Calculated properties

1. Ta4CuGa (P4/mcc): GAM density of states within about 0.4 eV of the Fermi level 0.728 states/eV per atom
2. WNbV2C3 (Cm): HSE volume 10.6 Å³ per atom
3. K2CuVSe4 (Fddd), (100) surface, 6.9 Å film: r²SCAN (remark: doubtful: the run may have ended in a false, metastable or unconverged electronic or spin state) work function 4.06 eV
4. RbCd4P2As (R-3m), Se substituting for P, 25% Se: r²SCAN lattice constant a 4.482 Å, lattice constant c 37.01 Å, mean distance from the doped site to its 4 nearest neighbours 2.834 Å, change in volume per atom 2.991 %
5. Ir1 Rh2 V1 (P4/mmm), neutral vanadium vacancy, 32-atom cell, μi = μi(pure element): r²SCAN formation energy 3.49 eV
6. Ga2 Po1 Se4 (I4/m), (100) surface, thickness t = 11.3 Å: HSE electron affinity 4.43 eV
7. Al1 Cl6 Cs2 Li1 (Fm-3m), substitutional Si impurity at the Al site, 1 of 4 replaced: mBEEF calculated widest gap near the Fermi level 2.290 eV, calculated gap between filled and empty levels 0.623 eV
8. BaCoSi (P4/nmm), neutral Si vacancy, 24-atom cell: GGA-PBEsol (remark: doubtful) net spin moment of the cell 0.000 μB
9. FeNbO4 (C2/m): GGA-PBEsol net spin moment of the cell 30 μB, largest spin moment on one atom 3.825 μB
10. Mn1 O14 Sn2 Sr6 Ti1 (Amm2): GGA-PBEsol volume 13.2 Å³ per atom
11. Cd5 Hg3 Te8 (P-4), neutral Cd vacancy (site 1 of 4), 32-atom cell, μi = μi(pure element): r²SCAN formation energy 2.58 eV
12. Ta1 Ti2 Zn1 (P4/mmm), (110) surface, thickness t = 6.8 Å: GGA-PBEsol (remark: doubtful: the cells may differ in a second way, such as a distortion that only some of them made, so their differences needn't come from the stated change) density of states within about 0.2 eV of the Fermi level 1.132 states/eV per atom